Computed values

With DFT-PBE, we obtain for ordered AlAs0.5Sb0.5 (P3m1) (remark: without LO-TO splitting) a highest optical phonon frequency at Γ of 344 cm^-1. With rigid-ion Morse (force field), we obtain for ScZnAlO4 (R3m) (remark: without LO-TO splitting) a highest optical phonon frequency at Γ of 1052 cm^-1. Calculations on InGaSe2 (P63mc) with DFT (LDA) (remark: without LO-TO splitting) yield a highest optical phonon frequency at Γ of 276 cm^-1. With SevenNet-0 (machine-learned potential), we obtain for In5P4As (Imm2) (remark: without LO-TO splitting) a highest optical phonon frequency at Γ of 326 cm^-1. Calculations on GeSSe (P3m1) with DFT (LDA) (remark: without LO-TO splitting) yield a highest optical phonon frequency at Γ of 354 cm^-1. With SevenNet-0 (machine-learned potential), we obtain for Ta2NbSi6 (C222) (remark: without LO-TO splitting) a highest optical phonon frequency at Γ of 366 cm^-1. Calculations on SnSi2CGe2 (P3m1) with DFT-PBEsol (remark: without LO-TO splitting) yield a highest optical phonon frequency at Γ of 718 cm^-1. Calculations on Ti3CN2 (P-3m1) with DFT-PBE (remark: without LO-TO splitting) yield a highest optical phonon frequency at Γ of 642 cm^-1.